DFT results

* amorphous In-Ga-Zn-O (In:Ga:Zn = 5:1:6), O atom (bonded to 2 In and 1 Zn; 3.26 Å from the defect) at an O vacancy (charge 0; the missing O was bonded to 1 In and 3 Zn; nearest metals In at 1.5 Å, Zn at 1.8 Å, Zn at 1.9 Å, Zn at 2.6 Å and Zn at 3.0 Å): r²SCAN (remark: not checked against measurements; a learned potential made the glass; with the core hole its sign may differ) initial-state O 1s core-level binding energy shift relative to the O average in the defect-free film -0.67 eV, O 1s binding energy shift in the initial-state approximation, relative to the same atom without the defect 0.02 eV
* β-phase Si3N4(0001) covered by 6.0 OH and 6.0 NH per nm², reaction O-[C4H12NSi]* + HfCl4 → O-HfCl3* + [C4H12NSi]Cl at a full inhibitor layer of bis(dimethylamino)dimethylsilane (bound by SiMe2(NMe2)2 + H* → SiC4H12N* + C2H7N; 2.0 per nm²), less one molecule per cell,, cell footprint 1.50 nm²: rev-vdW-DF2//r2SCAN+rVV10 (remark: not checked against measurements; the slab has a lower form) apparent activation energy relative to the separated reactants 2.12 eV, barrier height measured from the adsorbed state 3.56 eV, ΔEr for forming the adsorbed products from the non-interacting reactants -0.19 eV, E(separated products) − E(separated reactants) 0.51 eV
* Al7BN8 in Cm, Be on B's site, an ordered alloy: r²SCAN net atomic charge of Be from Bader analysis, defect charge state -1 1.73 e
* monoclinic HfO2, P substitutional on O (P(O)), charge 0, spin 1/2, on the O site with 3 Hf at a mean 2.08 Å, about C1 symmetry, nucleus: Hf with 6 O at 2.06 to 2.28 Å and 1 P at 2.45 Å, 2.45 Å from the atom with the most spin: PBEsol on HSE06 geometries (remark: this charge is never the stable one) site spin magnetisation (Voronoi-cell integration) 0.054 electrons
* porous OSG (SiCOH) with CH3/Si = 2/3 (Si27C18O45H54 cell), one HF molecule: rev-vdW-DF2 on r2SCAN+rVV10 geometries (remark: not checked against measurements; the glass is a bond-switching model; in some cells the top is approximate, as no saddle converged, or a lower path may be missing, or one of the path's saddles is unconfirmed, so the barrier may be too low) energy barrier for permeation from the gas phase to the highest saddle point on the most favourable path through the glass, median across 5 simulation cells -0.19 eV, median diffusion barrier over 5 cells (highest point on the lowest-barrier path through the glass, relative to the lowest-energy site) 0.29 eV
* HCHO/fluorinated α-Al2O3(0001) (15.3 bridging F nm⁻²), molecular adsorbate, areal density 0.73 nm⁻²: rev-vdW-DF2//r2SCAN+rVV10 (remark: not checked against measurements) Ead (negative values indicate attraction to the surface) -0.16 eV
* half-Heusler MgNiBi in No. 216: r2SCAN (VASP) (remark: not checked against measurements) combined area of the spin-up and spin-down Fermi surfaces 27.3 Å⁻², vF (Fermi-surface average) 7.37 ×10⁵ m/s, electronic density of states at the Fermi energy, N(EF) 0.475 states/(eV atom)
* polar orthorhombic (Pca21) Hf0.5Zr0.5O2 with Sc on 6.25% of the cation sites and F on 3.12% of the anion sites, stress-free, one quasi-random Hf15Zr15Sc2O62F2 cell, lowest unconstrained path found for polarization reversal in 32 formula units: r²SCAN (remark: not checked against measurements) activation barrier for ferroelectric switching 54.0 meV per formula unit